Calculated properties

Ni6In2C (P4/mmm), N substituting for C, 1 in 4; HSE06 hybrid DFT; ΔE_sub -0.15 eV
FeV3Nb2 (R-3m), substitutional Co on the Fe site (Co_Fe), 1 in 4; r2SCAN meta-GGA; ΔE_sub -0.09 eV
SrZrO3 (strontium zirconium oxide) (Pmc2_1); DFT (PBEsol); onset energy of strong light absorption (abs. coeff. 10/μm) 4.102 eV; power reflection coefficient at 589 nm 15.05 %; RI at 589 nm 2.268; extinction coefficient k at 589 nm 0.000; RI at 193 nm 2.585; extinction coefficient k at 193 nm 1.453
Cu2GeTe3 (Cm), Be substituting for Ge, 1 in 5; HSE12s; N(E) within ~0.4 eV of EF 0.230 states/eV per atom